| Compound | System | Functional | Remark | Result |
|---|---|---|---|---|
| MoO₂Cl₂* → MoOCl₂* + O* on tetragonal MoSi₂(112), Si-terminated, 6.5 CH₃ nm⁻² precoverage | lateral cell area: 1.24 nm² | harmonic transition-state theory on RPBE//rev-vdW-DF2 | the surface itself rearranges; the layer rearranges into a higher form than its reference, and a lower one may exist; it may split as it lands; the layer has a lower arrangement that the search missed; may include a further rebuilding of the surface; may be too fast, as any rise to the separated fragments isn't counted | log10(k1/s⁻¹), forward step, T = 200 °C 7.1; log10(k1/s⁻¹), forward step, T = 300 °C 8.1; log10(k1/s⁻¹), forward step, T = 400 °C 8.8 |
| GeO₂/Ge(110) interface with a nearby oxygen vacancy | 2-coordinated site (all Ge) in amorphous GeO₂, 0.6 Å away from interface 1 | HSE06 | one site in one model | spin-only total magnetic moment of the supercell, charge state +2 0.00 μ_B; shortest Ge···Ge separation across the vacancy, charge state +2 4.44 Å |
| second intermediate in the aqueous cleavage of the Sn-O bond of Sn(CH3)2(OH)-OSn(OH)2CH3 (a cluster model of a tin-oxo resist) by HF2⁻ | 3 further explicit waters, etchant at 1 mol/L, a path on which the metal first binds the new group; at this point: with the bond whole and a new group other than water on the metal | B3LYP-D4/C-PCM | - | tin–oxygen separation along the bond to the leaving group 2.021 Å |
| reaction Ru(chd)(CO)3* → Ru(cyclo[CH2CHCHCHCHCH])(CO)3* + H* on Al-terminated RuAl(100) precovered with 1.9 CH3CH(CH2)CH3 per nm² | 1.61 nm² cell, chd: 1,3-cyclohexadiene | RPBE//rev-vdW-DF2 | the reactant is unbound in this method, so this means little | Ea from the adsorbed reactant 1.34 eV |